DFT results

## amorphous InGaZnO4 of low density (5.53 g/cm³), O atom (neighbours Ga at 1.82 Å (which has 4 O), Zn at 1.95 Å (4 O), Ga at 1.96 Å (3 O); 3.04 Å from the defect) at an O vacancy (charge 0; the missing O was bonded to 1 In and 2 Ga; nearest metals Ga at 1.5 Å, In at 1.7 Å, Ga at 2.5 Å, Zn at 3.3 Å and In at 3.4 Å)
HSE06 ΔSCF on r2SCAN geometries results
remark: not checked against measurements; a learned potential made the glass
core-electron binding energy shift ΔCEBE of O 1s from the O mean in the defect-free film: -0.19 eV

## the reaction SiClI3* → SiClI2* + I* on Si-terminated TaSi2(10-12)
RPBE//rev-vdW-DF2 results
remark: not checked against measurements; the surface itself rearranges
energy change of the surface reaction, each species adsorbed on its own: -1.20 eV

## p(2×2)-O/Ir(111) (0.25 ML, fcc hollow), Si atom (bonded to 3 C and Cl) of intact adsorbed SiMe3Cl, adsorption density 0.98 nm⁻²
PBEsol ΔSCF on r2SCAN+rVV10 geometries results
remark: not checked against measurements; at best metastable, as a reacted form is lower
ΔBE(Si 2p3/2) vs. Si bonded to 3 C and Cl in Me3SiCl(g) after adding Φ of the adsorbate-free surface: -0.33 eV

## the aqueous equilibrium [Ru(H2O)6]³⁺ + Br⁻ ⇌ [RuBr(H2O)5]²⁺ + H2O
ωB97M-V/SMD//B3LYP-D4 with no outer waters results
remark: this method missed its lab check; the method's mean absolute error on like measurements is 8.1 log units
base-10 logarithm of the binding constant K at 25 °C: 12.0
Δ_rG° at 25 °C: -68.7 kJ mol⁻¹

## Ti3SiC2 (space group P63/mmc), Si migration by the vacancy mechanism, self-diffusion
r²SCAN results
remark: this method missed its lab check; diffusion in real samples may be far faster
Q with thermal equilibrium vacancies (relative to bulk Si): 2.67 eV

## amorphous SiO2 with 4.1×10¹⁴ OH/cm², reaction O-H* + HfCp2Cl2 → O-Hf(C5H5)2Cl* + HCl (HfCp2Cl2 = dichlorobis(cyclopentadienyl)hafnium) at a full inhibitor layer of acetic acid (bound by AcOH + OH* → C2H3O2* + H2O; 3.4 per nm²), lateral cell area: 1.45 nm²
HSE06-D3(BJ)//r2SCAN+rVV10 results
remark: not checked against measurements; a spectator ligand has slipped on or left its metal; one patch of a glass that a learned potential made; the slab has a lower form
reaction energy from the separated reactants to the adsorbed products: 1.03 eV
overall energy change of reaction from isolated reactants to isolated products: 1.41 eV

## unsupported 8-cation-layer (110) slab cleaved from ferroelectric o-ZrO2 (Pca21), polarization along c, HF adsorbed on both sides, 1 per side per 37 Å² surface cell
one-shot HSE06 on r2SCAN+rVV10 orbitals and geometries results
remark: not checked against measurements
surface energy γ (mean of both faces, relative to the crystal and free HF at 0 K): 0.40 J/m²
energy with respect to the bulk monoclinic (P21/c) phase and isolated HF at 0 K: 178.4 meV per cation
bulk energy of the parent phase with respect to monoclinic P21/c bulk: 62.4 meV per cation
reaction energy per HF taken up by the bare film (negative if exothermic): -2.625 eV

## beta-tungsten monoboride, (101) single crystal, in-plane transport perpendicular to [10-1], fully diffuse surface scattering (p = 0)
r2SCAN + a Boltzmann size-effect model results
remark: not checked against measurements; its bulk resistivity comes from a calculation that missed its lab check
resistivity of a 5 nm wide square wire at 295 K: 28.0 uOhm cm
resistivity of a 10 nm wide square wire at 295 K: 19.8 uOhm cm
resistivity of a 20 nm wide square wire at 295 K: 15.8 uOhm cm

## Sb-doped SnO2 (P42/mnm, 3.12% of Sn sites substituted, 8.6×10²⁰ cm⁻³), without spin-orbit coupling, periodic arrangement of neutral dopant atoms, undoped bulk r2SCAN cell dimensions
TASK on r2SCAN geometries results
remark: the same calculation in HSE06 missed its lab check
calculated change in the gap between the host-like VBM and CBM on doping: -0.140 eV

## monoclinic hafnium(IV) oxide, carbon at an interstitial site (C_{i}), overall spin moment 1 μB when the defect charge is +3, 0 μB when it is +2, metastable arrangement when it is +3
DD-r2SCAN results
remark: one charge is never the lowest (negative U); the host also self-traps holes; such barriers missed their lab check, and real ones can be far lower
classical h⁺ capture barrier (CCD curve crossing, q_initial = +2): 0.00 eV
Marcus-theory energy barrier to hole capture, initial charge +2: 0.01 eV

## amorphous In-Ga-Zn oxide (In:Ga:Zn = 10:1:1), O atom (neighbours In at 2.05 Å (which has 5 O), In at 2.17 Å (5 O), In at 2.18 Å (6 O), In at 2.26 Å (6 O); 3.9 Å from the defect) at interstitial H (charge -1; as H on metal; nearest metals In at 1.8 Å, In at 1.9 Å, Ga at 3.1 Å, Ga at 3.3 Å and In at 3.3 Å)
r2SCAN ΔSCF results
remark: not checked against measurements; a learned potential made the glass; usually not the lowest form at this charge; includes a lasting rearrangement of the glass; without the cell's charged background, about 0.2 eV higher per unit of positive charge
core-electron binding energy shift ΔCEBE of O 1s from the O mean in the defect-free film: 0.16 eV

## Ru(0001), with a full layer of H in fcc hollows, C atom (in C4H10AlO; bonded to 3 H and C; one of 2 alike) of reacted AlMe2(OiPr) (split into C4H10AlO (on Ru) and CH4 (with H from the slab, with no bond to the surface)), coverage 0.99 per nm²
PBEsol ΔSCF on r2SCAN+rVV10 geometries results
remark: not checked against measurements; other products may be lower; the hole is probably overscreened in this small cell
core-level C 1s binding-energy shift (relative to C bonded to 3 H and C in gaseous AlMe2(OiPr), after adding the adsorbate-free surface's work function): -0.64 eV

## c-boron nitride, aluminum substitutional on boron (Al_{B}), charge q = 0, n_def = 1×10²⁰ cm⁻³
PBEsol (partly with r2SCAN force constants) + T-matrix and Boltzmann transport results
remark: the same calculation in r2SCAN missed its lab check
mean phonon-defect scattering rate τ⁻¹ at 3 THz from the force-constant perturbation V_K alone: 0.059 ns⁻¹
mean phonon-defect scattering rate τ⁻¹ at 4 THz from the force-constant perturbation V_K alone: 0.20 ns⁻¹
mean phonon-defect scattering rate τ⁻¹ at 6 THz from the force-constant perturbation V_K alone: 1.2 ns⁻¹
mean phonon-defect scattering rate τ⁻¹ at 8 THz from the force-constant perturbation V_K alone: 4.9 ns⁻¹
mean phonon-defect scattering rate τ⁻¹ at 12 THz from the force-constant perturbation V_K alone: 65 ns⁻¹
mean phonon-defect scattering rate τ⁻¹ at 16 THz from the force-constant perturbation V_K alone: 95 ns⁻¹

## HfZrO4 (hafnium zirconate) (space group Pc), pair made of an aluminum substitutional on zirconium and hydrogen at an interstitial site (Al_{Zr}–H_{i}), polar orthorhombic phase, Hf and Zr in alternate (001) planes, charge 0, atom: O with 2 Hf at 2.04 to 2.15 Å and 1 Zr at 2.05 Å, 1.8 Å from the defect
r2SCAN ΔSCF results
remark: such values missed their lab check
O 1s core-level shift relative to the same site in the perfect crystal: -0.42 eV
O 1s core-level shift with respect to the site-averaged pristine bulk value: -0.21 eV
initial-state contribution to the O 1s core-level shift relative to the same site in the perfect crystal: -0.46 eV
final-state relaxation contribution to the O 1s BE shift from the perfect-lattice value at the same site: 0.04 eV

## Si(100)-(2×1):H with one H per dimer atom, reaction Si-H* + MoCl5 → Si-Cl* + MoHCl4 at a full inhibitor layer of butylphosphonic acid (bound by BuPO3H2 + H* → PC4H10O3* + H2; 5.1 per nm²), lateral cell area: 1.18 nm²
rev-vdW-DF2//r2SCAN+rVV10 results
remark: not checked against measurements; a surface atom is drawn up, over an unknown barrier; from a constrained structure, not a true saddle; other bonds change too
TS energy relative to separated reactants: 2.26 eV
reaction barrier from the adsorbed state: 2.84 eV
change in transition-state energy due to the inhibitor (inhibited − uninhibited, most favorable site on each): 2.33 eV

## the gas-phase dissociation LaCl3⁺ → LaCl2⁺ + Cl
ωB97M-V//ωB97X-D3(BJ) results
remark: not checked against measurements
ΔE_diss(0 K): 1.12 eV

## SrPtSb (space group P-6m2), at the r2SCAN equilibrium geometry
PBEsol + Boltzmann transport with a constant mean free path results
remark: not checked against measurements; without dispersion, so weakly bound layers or chains may lie too far apart
transverse orbital magnetoresistance ratio averaged over three axes for field times mean free path of 100 T nm: 0.14 %
transverse orbital magnetoresistance ratio averaged over three axes for field times mean free path of 1000 T nm: 8.5 %
orbital Δρ/ρ (B ∥ I, three-axis average, Bℓ = 100 T nm): 0.038 %
orbital Δρ/ρ (B ∥ I, three-axis average, Bℓ = 1000 T nm): 2.1 %

## Al adatom on Au-terminated fluorite AuAl2(100), unreconstructed, termination with the lowest surface energy
r²SCAN results
remark: not checked against measurements; its lowest form is 2 × Al vacancy plus 3 × Al adatom; may not be converged with the cell's size; this ideal face wouldn't be stable in equilibrium
Vineyard attempt frequency ν*: 2.0 THz
magnitude of the imaginary barrier frequency: 2.7 THz

## the reaction CH3NH2* → CH3NH* + H* on N/Ti-terminated TiN(100)
rev-vdW-DF2 results
remark: this method missed its lab check
transition-state energy relative to the adsorbed reactant: 1.11 eV
transition-state energy relative to the gas-phase reactant: 0.09 eV

## P42/mnm SnO2 with [Br_O] = 1.1×10²¹ cm⁻³ (2.08% of O sites), periodic array of neutral dopants, at the undoped r2SCAN lattice, site symmetry m, no spin-orbit coupling
r²SCAN results
remark: the same calculation in HSE06 missed its lab check; another form is close in energy, and other methods may prefer it
free-carrier optical mass for light polarised along c (rigid-band host, equal electron concentration): 0.356 m₀
optical effective mass perpendicular to the c axis (undoped host, rigid bands, same electron concentration): 0.435 m₀

## Cl-covered GaAs(110) at a coverage of 4.4 Cl atoms/nm², starting from the clean surface, lateral cell area of 1.35 nm²
r2SCAN+rVV10 results
remark: a rebuilt layer, which a real surface needn't reach
avg. Bader partial charge, added Cl on 1 Ga: -0.61 e
average Cl–Ga bond length of added Cl bonded to 1 Ga: 2.187 Å

## HfN (space group Fm-3m), interstitial Co
RPBE on r2SCAN geometries results
remark: not checked against measurements; it pushes an atom of N off its site
heat of solution of Co from bulk cobalt: 6.06 eV

## TiN(001)/a-ZrO2/TiN(001) stack with 5.2 extra O atoms per nm², interstitial O (1.7 Å into the amorphous ZrO2 from the electrode's outer plane; nearest its centre are O at 0.0 Å, Ti at 1.9 Å and Zr at 2.0 Å) in a stack
PBEsol on r2SCAN geometries results
remark: atoms' shifts narrowly missed their lab check; one small model of the interface; includes a wider rearrangement of the stack; atoms move off their sites
defect-induced initial-state Ti 2p CLS of a single atom at 1.9 Å from the centre of the defect: 0.29 eV
defect-induced initial-state Zr 3d CLS of a single atom at 2.0 Å from the centre of the defect: -0.48 eV
defect-induced initial-state Ti 2p CLS of a single atom at 2.1 Å from the centre of the defect: 0.30 eV
defect-induced initial-state N 1s CLS of a single atom at 2.4 Å from the centre of the defect: -0.18 eV
initial-state O 1s BE shift due to the defect for the atom with the lower of 2 distinct values 2.5 Å from its center: -0.30 eV
initial-state contribution to the defect-induced O 1s binding-energy shift ΔE_B of an individual atom 2.5 Å from the defect center (algebraically higher of 2 distinct shifts at that distance): -0.09 eV

## MoF6(ads) on clean Mo(110), undissociated, 0.89 molecules/nm²
r2SCAN+rVV10 results
remark: at best metastable, as a reacted form is lower in r2SCAN+rVV10
shortest F-Mo bond length between adsorbate and surface: 2.03 Å
largest Δd(Mo-F) on adsorption: 0.310 Å

## the gas-phase dissociation Mo(PhEt)(CO)3 → Mo(CO)3 + PhEt, PhEt: ethylbenzene
B2GP-PLYP-D3(BJ)//ωB97X-D3(BJ) results
remark: not checked against measurements
bond dissociation energy D_0: 3.03 eV

## reaction Co(iPr-amd)2* + H* → Co(iPr-amd)* + HiPr-amd* on Co(0001), HiPr-amd: N,N'-diisopropylacetamidine, iPr-amd: N,N'-diisopropylacetamidinate
harmonic transition-state theory on rev-vdW-DF2 results
remark: this method missed its lab check on barriers; the saddle is only one stage's, and another may be higher; the barrier may be far too high, as the path may not begin at the reactant's lowest pose; DFT didn't follow the whole path
log₁₀(k_1/s⁻¹), forward step, per site with θ = 1 for each adsorbed reactant, T = 200 °C: -12.3
log₁₀(k_1/s⁻¹), forward step, per site with θ = 1 for each adsorbed reactant, T = 300 °C: -8.3
log₁₀(k_1/s⁻¹), forward step, per site with θ = 1 for each adsorbed reactant, T = 400 °C: -5.4
base-10 logarithm of the per-site reverse rate constant in s⁻¹ at 300 °C and unit coverages: -8.4

## amorphous Si3N4 with 4.3 NH2 and 4.3 NH per nm², reaction N-H* + MoO2Cl2 → N-MoO2Cl* + HCl at a full inhibitor layer of methanesulfonic acid (bound by MeSO3H + NH2* → CH3SO3* + NH3; 3.4 per nm²), 1.16 nm² cell
optB88-vdW//r2SCAN+rVV10 results
remark: not checked against measurements; its edge-sharing tetrahedra may be unusually reactive; one patch of a glass that a learned potential made; the slab has a lower form
TS energy relative to separated reactants: 0.98 eV
reaction barrier from the adsorbed state: 1.79 eV
reaction energy from the separated reactants to the adsorbed products: -0.01 eV
overall energy change of reaction from isolated reactants to isolated products: 0.33 eV

## wurtzite GaN (space group P63mc), Si on Ga's site next to interstitial F, in its lowest form at each charge
HSE06 results
remark: not checked against measurements
defect relaxation volume for q = 0: 2.1 Å3
slope of the defect formation energy versus biaxial strain in the (001) plane (tensile positive) for charge state 0: -38 meV/%
dE_f/dε for uniaxial stress ∥ [100] (ε > 0 in tension, q = 0, min. over orientations): -19 meV/%
dE_f/dε for uniaxial stress ∥ [100] (ε > 0 in tension, q = 0, max. over orientations): -10 meV/%

## SrTiO3 in the perovskite structure with 1 La and 1 N substituting for Sr and O, respectively, per 8 f.u., stress-free P1 cell, most stable ordering found, pseudocubic frame with a ≤ b ≤ c
GGA-PBEsol results
remark: the same calculation in PBEsol on the r2SCAN+rVV10 structure missed its lab check
ion-clamped dielectric constant in the a direction: 6.38
ε_∞ along b: 6.34
ε^∞_cc: 6.84

## aqueous oxidation of the Si-H bond of Si(SiH3)(PH2)(OH)-H (a cluster model of silicon with phosphorus) by H2O2, explicit solvation by 3 extra waters, 1 molar etchant, oxidation in more than one elementary step
ωB97M-V/C-PCM//B3LYP-D4 results
remark: this method missed its lab check
ΔG‡ at 25 °C (maximum rise in G from the reactants or any prior minimum): 125.6 kJ mol⁻¹
log10 of the per-bond transition state theory rate in s⁻¹ at 25 °C in 1 M etchant: -9.2

## clean Si0.5Ge0.5(001)-2×1, band of the rock of AsH2 bonded to Si (one mode per cell) at the reacting site after the step AsH3(g) → AsH2* + H* (at the two atoms of one dimer (bare Si and bare Si)), lateral cell size 2.5 nm²
rev-vdW-DF2 results
remark: the product may have lower forms
ν̃_harm: 606 cm⁻¹

## O interstitial in 1:1:4 (In:Ga:Zn) amorphous In-Ga-Zn oxide, at a site where it rests at charge 0 as a peroxide ion, with O bonded to Zn at 1.94 Å, Zn at 2.02 Å, Zn at 2.26 Å, and O bonded to In at 2.11 Å, In at 2.19 Å
DD-PBE0 results
remark: a learned potential made the glass; not checked against measurements, and a related check on crystals missed; a single hole may be bound too weakly; one site in one model
effective U parameter (correlation energy): -1.83 eV